## a-HfSiO₄, reaction Si-O + NH3 → Si-NH2 + H-O of one molecule with one Si-O bond, one scissile bond (1.59 Å, chosen for a low TS), attacked Si center bound to 4 O, leaving-group O to 1 Si and 1 Hf at 117° to the scissile bond
r2SCAN+rVV10 results
remark: a learned potential made the glass; other bonds change too; the attacked bond doesn't fully break
zero-point energy (ZPE) contribution to the transition state energy, referenced to the isolated molecule and the empty glass: 0.06 eV
ΔE_ZPE for the reaction (starting from the free gas and the empty glass): 0.11 eV

## amorphous Hf2Si2O5N2, reaction Si-O + NH3 → Si-NH2 + H-O of one molecule with one Si-O bond, at one 1.59 Å bond picked for a low transition state, with the attacked Si bonded to 3 O and 1 N, and the leaving O to 1 Si and 1 Hf at an angle of 132° to the bond
r2SCAN+rVV10 results
remark: a learned potential made the glass; other bonds change too; the highest of 3 saddles; rough, as the saddle's unstable mode wasn't resolved
zero-point energy (ZPE) contribution to the transition state energy, referenced to the isolated molecule and the empty glass: 0.10 eV

## a-MgSiO₃, reaction Mg-O + NH3 → Mg-NH2 + H-O of one molecule with one Mg-O bond, at a representative 2.19 Å Mg–O bond, with the attacked Mg coordinated by 6 O, and the leaving O by 1 Si and 3 Mg at 90°, 90° and 99° to that bond
r2SCAN+rVV10 results
remark: a learned potential made the glass; other bonds change too; leaves out any barrier to the bond's final parting; a higher saddle may lie on the way
zero-point energy (ZPE) contribution to the transition state energy, referenced to the isolated molecule and the empty glass: -0.04 eV

## (0001) surface of β-Si₃N₄ terminated by NH₂ (6.0 nm⁻²) and NH (6.0 nm⁻²), etch step (*N)2(*NH)Si(CH3) + HCl(g) → (*N)2(*NH)SiCl + CH4(g) (HCl replacing CH3), simulation cell of 1.50 nm²
r2SCAN+rVV10 results
remark: the saddle may be that of another motion
zero-point correction to the barrier measured from the separated reactants: 0.07 eV

## amorphous Zn2SiO4, reaction Si-O + H2 → Si-H + H-O of one molecule with one Si-O bond, at one 1.61 Å bond picked as typical, with the attacked Si bonded to 4 O, and the leaving O to 1 Si and 2 Zn at angles of 118° and 148° to the bond
r2SCAN+rVV10 results
remark: a learned potential made the glass; other bonds change too; reducing the cations instead may be far more favourable; the highest of 2 saddles; rough, as the saddle's unstable mode wasn't resolved; the attacked bond doesn't fully break; a higher saddle may lie on the way
zero-point energy (ZPE) contribution to the transition state energy, referenced to the isolated molecule and the empty glass: 0.21 eV

## amorphous SiOCN containing 11 atomic percent hydrogen (modeled as Si₄₀O₄₀N₁₈C₁₀H₁₄), reaction Si-C + HBr → Si-Br + H-C of one molecule with one Si-C bond, one 2.03 Å Si–C bond chosen for a low transition state, attacked Si bonded to 1 O, 1 N and 2 C, leaving C bonded to 4 Si at 99°, 115° and 116° to the bond
r2SCAN+rVV10 results
remark: the glass is a bond-switching model; the highest of 2 saddles
zero-point energy (ZPE) contribution to the transition state energy, referenced to the isolated molecule and the empty glass: -0.02 eV

## a-WO₃, reaction W-O + H2S → W-SH + H-O of one molecule with one W-O bond, for cleavage of one 1.94 Å bond selected for a low transition-state energy, where the attacked W has 5 O neighbors and the departing O has 2 W neighbors, with an W–O–W angle of 105°
r2SCAN+rVV10 results
remark: a learned potential made the glass; other bonds change too; its cells are open ones, with large voids; the attacked bond doesn't fully break; counted from a lower form of the glass
zero-point energy (ZPE) contribution to the transition state energy, referenced to the isolated molecule and the empty glass: -0.01 eV
ΔE_ZPE for the reaction (starting from the free gas and the empty glass): 0.14 eV

## amorphous SnO2, reaction Sn-O + CH3OH → Sn-OCH3 + H-O of one molecule with one Sn-O bond, at one 1.93 Å bond picked for a low transition state, with the attacked Sn bonded to 5 O, and the leaving O to 2 Sn at an angle of 141° to the bond
r2SCAN+rVV10 results
remark: a learned potential made the glass; other bonds change too; the attacked bond doesn't fully break
zero-point energy (ZPE) contribution to the transition state energy, referenced to the isolated molecule and the empty glass: 0.05 eV
ΔE_ZPE for the reaction (starting from the free gas and the empty glass): 0.17 eV

## x = 1.75 composition of a-SiOₓ modeled by Si₄₀O₇₀, reaction Si-O + HCl → Si-Cl + H-O of one molecule with one Si-O bond, at a typical Si–O–Si linkage of 127°, breaking bond 1.62 Å, target Si bonded to 4 O, leaving O to 2 Si
r2SCAN+rVV10 results
remark: the glass is a bond-switching model; rough, as the saddle's unstable mode wasn't resolved
zero-point energy (ZPE) contribution to the transition state energy, referenced to the isolated molecule and the empty glass: 0.09 eV

## a-GeSe, reaction Ge-Ge + NH3 → Ge-NH2 + H-Ge of one molecule with one Ge-Ge bond, one typical site, d(Ge–Ge) = 2.64 Å, attacked Ge bound to 2 Se + 1 Ge, leaving Ge to 2 Se + 2 Ge, ∠(attacked–leaving–neighbor) = 109°, 111°, 131°
r2SCAN+rVV10 results
remark: a learned potential made the glass; other bonds change too; includes a lasting rearrangement of the glass
zero-point energy (ZPE) contribution to the transition state energy, referenced to the isolated molecule and the empty glass: -0.09 eV
ΔE_ZPE for the reaction (starting from the free gas and the empty glass): -0.02 eV

## a-Si₂N₂O, reaction Si-O + H2S → Si-SH + H-O of one molecule with one Si-O bond, single reaction site chosen for low ETS and low E_product, 1.63 Å bond, first shell of attacked Si: 3 O and 1 N, of leaving O: 2 Si, θ(Si–O–Si) = 120°
r2SCAN+rVV10 results
remark: a learned potential made the glass; the attacked bond doesn't fully break
zero-point energy (ZPE) contribution to the transition state energy, referenced to the isolated molecule and the empty glass: 0.01 eV
ΔE_ZPE for the reaction (starting from the free gas and the empty glass): 0.17 eV

## amorphous InGaZnO4, reaction Zn-O + CH3OH → Zn-OCH3 + H-O of one molecule with one Zn-O bond, at one 1.97 Å bond picked for a low transition state, with the attacked Zn bonded to 4 O, and the leaving O to 2 Zn and 2 In at angles of 84°, 113° and 166° to the bond
r2SCAN+rVV10 results
remark: a learned potential made the glass; other bonds change too; the highest of 2 saddles; rough, as the saddle's unstable mode wasn't resolved; a higher saddle may lie on the way
zero-point energy (ZPE) contribution to the transition state energy, referenced to the isolated molecule and the empty glass: 0.11 eV

## amorphous SiO₂ with one OH group per six Si atoms (Si₃₆O₇₅H₆ model), reaction Si-O + CH3OH → Si-OCH3 + H-O of one molecule with one Si-O bond, at a typical Si–O–Si linkage of 132°, breaking bond 1.64 Å, target Si bonded to 4 O, leaving O to 2 Si
r2SCAN+rVV10 results
remark: the glass is a bond-switching model; leaves out any barrier to the bond's final parting; includes a lasting rearrangement of the glass
zero-point energy (ZPE) contribution to the transition state energy, referenced to the isolated molecule and the empty glass: -0.03 eV

## unpassivated NiO(100) surface, etch step COF2(g) → COF (on 1 Ni and 1 O) + F (on 2 Ni), with the surface's Ni-O parted (COF2 breaking its C-F bond), surface area of 1.38 nm² per cell
r2SCAN+rVV10 results
remark: no Hubbard U; the saddle covers only a later part of the step; the saddle covers only part of the step; the saddle may be that of another motion
ΔZPE‡ (separated reactants → TS): 0.03 eV

## a-As₂Se₃, reaction As-As + H2 → As-H + H-As of one molecule with one As-As bond, at one 2.54 Å bond picked for a low product, with the attacked As bonded to 2 Se and 1 As, and the leaving As to 2 Se and 1 As at angles of 84° and 114° to the bond
r2SCAN+rVV10 results
remark: a learned potential made the glass; rough, as the saddle's unstable mode wasn't resolved; a higher saddle may lie on the way
zero-point energy (ZPE) contribution to the transition state energy, referenced to the isolated molecule and the empty glass: 0.08 eV

## bare GaP(110), etch step COF2(g) → COF (on 1 P) + F (on 1 Ga) (COF2 breaking its C-F bond), 1.25 nm² cell
r2SCAN+rVV10 results
remark: the saddle covers only a later part of the step
ΔZPE‡ (separated reactants → TS): -0.02 eV

## a-Zr₂Al₂O₇, reaction Zr-O + H2 → Zr-H + H-O of one molecule with one Zr-O bond, at one representative 2.17 Å Zr–O bond, attacked Zr coordinated by 7 O, leaving O by 1 Al and 2 Zr at 97° and 107° to that bond
r2SCAN+rVV10 results
remark: a learned potential made the glass; other bonds change too; rough, as the saddle's unstable mode wasn't resolved; the attacked bond doesn't fully break
zero-point energy (ZPE) contribution to the transition state energy, referenced to the isolated molecule and the empty glass: 0.18 eV

## bare Cu2O(111), reaction InMe3 → InMe2* + Me* (dissociative adsorption), in-plane supercell area of 1.24 nm²
r2SCAN+rVV10 results
remark: the reference surface relaxed to a lower form; the surface rearranged as it relaxed
zero-point vibrational energy (ZPVE) correction to the transition state energy with respect to the isolated reactants: -0.05 eV
zero-point-energy change from the separated reactants to the product: 0.00 eV

## Si(110) surface with each topmost Si atom bonded to one F atom, etch step (*Si)(*SiF)2SiF + Cl(g) → (*Si)(*SiF)SiClF + *SiF• (Cl• breaking the Si-Si chain bond), simulation cell of 1.25 nm²
r2SCAN+rVV10 results
remark: other bonds change too; the saddle covers only a later part of the step; the saddle may be that of another motion; without the halogen atom's spin-orbit coupling
zero-point correction to the barrier measured from the separated reactants: 0.03 eV

## a-Ta₂O₅, reaction Ta-O + H2S → Ta-SH + H-O of one molecule with one Ta-O bond, breaking one 2.01 Å bond, chosen for its low saddle-point energy, between an attacked Ta with 5 O ligands and a leaving O linking 3 Ta at 100° and 141° to the bond
r2SCAN+rVV10 results
remark: a learned potential made the glass; rough, as the saddle's unstable mode wasn't resolved; the attacked bond doesn't fully break; the product is barely a minimum
zero-point energy (ZPE) contribution to the transition state energy, referenced to the isolated molecule and the empty glass: 0.06 eV